We ran r2SCAN on the 12 In atoms in a-InZnO (In:Zn = 1:5) (melt-quench model no. 5, without defects) (remark: such values missed their lab check, which had only other elements; a learned potential made the glass) and found that its all-site mean magnitude of C_Q (e²qQ/h) for ¹¹⁵In is 209 MHz, its mean absolute value of C_Q (e²qQ/h) for ¹¹⁵In in the 3 InO5 polyhedra is 238 MHz and its mean absolute value of C_Q (e²qQ/h) for ¹¹⁵In in the 7 InO6 polyhedra is 185 MHz.
We ran PBEsol on rescaled r²SCAN geometries on an additional O atom in a-Ti₃₈B₂₅N₃₇ (averaged over cells, excluding ZPE) (remark: not checked against measurements; a cell of the glass isn't fully settled; the settled glass's own saddles weren't calculated, which makes the barrier unsure; a most stable site has a host atom moved to another place, and a lower one may have been missed; a site's energy may be too low, if the glass itself settled; for H in metallic glasses such barriers are mostly above the measured ones; a learned potential made the glass) and found that its E_a for diffusion is 3.27 eV.
When an ordered monolayer of the carboxylic acid C5H10O2 (R-COOH → RCOO* + ½ H2, R = butyl) on clean ZrN(100) surface (areal density 4.77 nm⁻², 1-molecule supercell) is calculated with rev-vdW-DF2, the tail gauche bond count is 0 per cell, the mean count of surface attachment bonds is 2 per molecule and the mean d(O_mol–Zr_surf) is 2.20 angstrom.
When a Mg–F defect pair (Mg_Al–F_O) in alpha-Al₂O₃ (charge +1, spin 1/2, about C1 symmetry, nucleus: Mg with 1 F at 1.93 Å and 5 O at 1.93 to 2.22 Å, part of the defect, 2.22 Å from the atom with the most spin) is calculated with PBEsol on HSE06 geometries (remark: HSE06, which gave the structure, may spread the hole too far), the ²⁵Mg quadrupolar coupling constant C_Q is 14.1 MHz and the Voronoi spin population of the atom is 0.004 electrons.
We ran HSE06-D3(BJ)//r²SCAN+rVV10 on the reaction Si3H8(g) → Si2H5* + SiH3* (dissociative adsorption) at the two atoms of one dimer (bare Ge and bare Ge) on otherwise Cl-terminated Ge(001)-(2×1) (A = 2.56 nm² per surface cell) (remark: not checked against measurements) and found that its precursor-state adsorption energy before reaction (negative = bound) is -1.22 eV.
We ran LDA on r²SCAN+rVV10 geometries on a free-standing (110)-cut membrane of rutile-structured TiO₂ (P42/mnm) comprising 6 cationic layers (2×1 cell, bare, 1 La_Ti + 1 H_i per 38 Å² cell, dopants in the middle layers) (remark: not checked against measurements) and found that its solution energy (taking up hexagonal La2O3 and H2O and giving off rutile TiO2) is 1.364 eV per La and its magnitude of the dopant-induced change in the vacuum potential step across the slab is 1.72 eV.
We ran PBE0-D3(BJ)//ωB97X-D3(BJ) on the gas-phase channel e⁻ + Pt(CO)₂·C4H8O → Pt(CO)₂ + C4H8O•⁺ + 2 e⁻ (thf: tetrahydrofuran) (remark: not checked against measurements) and found that its thermochemical reaction threshold ΔE(0 K) is 9.36 eV.
When the etch step (*N)(*O)2SiF + HF(g) + NH3(g) → (*N)(*O)SiF2 + *OH + NH3(g) (HF breaking the Si-O back bond, with NH3 as the proton's relay) on amorphous Si2N2O with 1.7 NH2, 3.4 OH and 3.4 NH per nm² (at the Si that starts bonded to F at 1.59, O at 1.62, O at 1.62 and N at 1.70 Å, whose 1.62 Å bond breaks, 1.18 nm² cell) is calculated with HSE06-D3(BJ)//r²SCAN+rVV10 (remark: r2SCAN+rVV10 missed its lab check on barriers; a higher saddle may lie on the way; its edge-sharing tetrahedra may be unusually reactive; one patch of a glass that a learned potential made; one site of one small amorphous model; the saddle covers only a later part of the step; the surface is metastable, as it has a lower form), the barrier height relative to the separated reactants is -0.85 eV.
When niobium impurity atoms dissolved in CHf (space group No. 225) (chemical potentials bounded by the elemental phases or spontaneous vacancy formation, competing compounds not considered) is calculated with r2SCAN (remark: this method missed its lab check), the equilibrium activation energy Q for diffusion via Hf vacancies in the Hf-rich limit, measured from its lowest-energy site is 14.25 eV and the equilibrium activation energy for diffusion by the Hf vacancy mechanism, relative to its most stable site (C-rich limit) is 12.81 eV.
We ran r2SCAN on orthorhombic MgZnO₂ (Pmc2₁) doped with Nb at 3.12% of the Zn sites, i.e. 6.6×10²⁰ Nb per cm³ (atomically ordered alloy, neutral dopants on a regular lattice, r2SCAN cell of the dopant-free crystal, SOC off) (remark: not checked against measurements) and found that its energy of the lowest majority-spin VBM-derived level relative to the undoped VBM is -0.082 eV, its spectral weight of the lowest component of the split valence band maximum in the majority-spin channel is 32 %, its energy shift on doping of the second-lowest component of the split valence band maximum in the majority-spin channel is 0.031 eV and its spectral weight of the second-lowest majority-spin level derived from the valence-band edge is 57 %.
We ran ωB97X-D3(BJ) on the pre-reactive complex for gas-phase ligand exchange between ReCl₅ and Zn(C₂H₅)₂ to form Re(C₂H₅)Cl₄ and Zn(C₂H₅)Cl (triplet state) and found that its zinc–chlorine distance for the bond that the reaction forms is 2.92 angstrom and its Mayer bond order of the Zn–Cl bond formed in the reaction is 0.09.
When a vacancy–N defect pair (V_Si–N_C) in 4H-CSi (hk pair with h on the C sublattice and k on the Si sublattice, net magnetic moment 2 μB when the charge is -1 and 1 μB when it is -2) is calculated with HISS, the mass-weighted displacement ΔQ between charge states -1 and -2 is 0.78 amu^½ Å and the maximum ionic displacement between the -1 and -2 charge states is 0.07 angstrom.